Calculations on interstitial Mn in amorphous Si$_2$N$_2$O (q = +1, ensemble mean over amorphous models, lowest-energy site in each) with r2SCAN (remark: a learned potential made the glass; the guest binds to a flaw of the glass in some cells) yield a Bader charge on the Mn atom of 1.25 e and a total magnetisation of 4 μB.